DFT results

Rh₄Ge₃Sb (Pm, #6) by DFT (r2SCAN) → 450 nm reflectance 48 %, 550 nm reflectance 52 %, 633 nm reflectance 51 %, 650 nm reflectance 51 %
(TeCl₃)(AsF₆) (P2₁/c, #14) by r²SCAN+rVV10 → V/N 19 Å^3/atom
ordered LaMg₀.₇₅Zn₀.₂₅ (P4/mmm, #123) by DFT (r2SCAN) → free-carrier plasma energy without interband screening 2.82 eV, lowest principal unscreened plasma frequency 2.46 eV, energy of the lowest plasmon mode 4.85 eV, width Δ(ħω) of the transparency band above the plasmon 0.00 eV, −ε_1/ε_2 at 633 nm 0.35, solar-weighted absorptance of an optically thick sample 39 %
V₂NiRh₅ (I4/mmm, #139) by DFT (r2SCAN) → logarithmic volume derivative of the magnetic moment 7.35, bulk modulus under hydrostatic loading 265 GPa
AgCuCo₂F₈ (Cmmm, #65) by r²SCAN+U → magnetization 0.32 T, degree of spin polarisation at the Fermi energy 100 %
PaTcSiH2 (Cmcm) by DFT (r2SCAN) → EFG tensor eigenvalue V_zz for H 0.44 ×10²¹ V/m², H quadrupolar asymmetry parameter η_Q 0.02, size of the H NMR quadrupolar coupling C_Q 0.030 MHz, maximum hydrogen nuclear quadrupole resonance (NQR) frequency 0.023 MHz
BaAg₄Zn₂ (I4/mmm, #139) by DFT (r2SCAN) → avg. Bader vol. (Ba) 23.6 Å3, avg. Bader vol. (Ag) 21.2 Å3, avg. Bader vol. (Zn) 16.8 Å3
Ca₈Pd₃Au₂ (Cmmm, #65) by DFT (r2SCAN) → avg. Bader vol. (Ca) 16.6 Å3, avg. Bader vol. (Pd) 40.2 Å3, avg. Bader vol. (Au) 51.8 Å3
CsH2SI (Pmma) by r²SCAN+rVV10 shifted to the HSE06 gap → static refractive index n(0) 1.70, ε_inf 2.90, index of refraction at 589 nm 1.74, birefringence Δn at long wavelengths 0.096, Δn at 589 nm 0.109, ν_d 26
Rb₃LaAs₂O₆ (P-3m1, #164) by r²SCAN shifted to the HSE06 gap → static refractive index n(0) 1.79, ε_inf 3.19, index of refraction at 589 nm 1.82, birefringence Δn at long wavelengths 0.065, Δn at 589 nm 0.074, ν_d 30
Pr5Co19B6 (P6/mmm) by DFT (r2SCAN) → E_form -0.1 eV per atom
SrNi₅In (R-3m, #166) by DFT (r2SCAN) → density of states at the Fermi level 0.57 per eV per atom
Pb₂TmSbO₆ (R-3, #148) by DFT (r2SCAN) → G 59.1 GPa, Young's modulus E 155 GPa, lateral contraction ratio ν 0.31, crystal density 9.45 g/cc, bulk modulus under hydrostatic loading 135 GPa, Ranganathan–Ostoja-Starzewski anisotropy index 0.39
La₂CoAu (Amm2, #38) by DFT (r2SCAN) → distance between the nearest lanthanum and cobalt atoms 2.26 Å, distance between the nearest cobalt and gold atoms 2.99 Å, distance between the nearest lanthanum and gold atoms 3.01 Å
Y₄Nb₂Al₃C₃ (C2/c, #15) by DFT (r2SCAN) → Y 4d PDOS per atom integrated over occupied states 2.0, Nb 4d PDOS per atom integrated over occupied states 4.0, normalized first moment of the occupied Nb 4d projected density of states about E_F -2.62 eV, Al 3p PDOS per atom integrated over occupied states 2.3, normalized first moment of the occupied Al 3p projected density of states about E_F -2.11 eV, C 2p PDOS per atom integrated over occupied states 3.2
Na₄Y₃ScO₈ (R-3m, #166) by DFT (r2SCAN) → EFG tensor eigenvalue V_zz for Y 8.21 ×10²¹ V/m², Y quadrupolar asymmetry parameter η_Q 0.23, EFG tensor eigenvalue V_zz for Sc 1.94 ×10²¹ V/m², Sc quadrupolar asymmetry parameter η_Q 0.00, size of the Sc NMR quadrupolar coupling C_Q 10.3 MHz, maximum scandium nuclear quadrupole resonance (NQR) frequency 2.21 MHz